| compound | case | theory | remark | net W loading per cycle at T = 100 °C [atoms/nm²] | net W loading per cycle at T = 200 °C [atoms/nm²] |
|---|---|---|---|---|---|
| thermal ALD of W on W(110) using WF6 and H2 | doses: 10 Pa for 2 s then 100 Pa for 10 s, with 5 s purges | a mean-field microkinetic model on optB88-vdW//rev-vdW-DF2 (worse than guessing on published processes) | this model missed its lab check; no growth of W; that may be false, as this functional puts deposition too far uphill | 0.00 | 0.013 |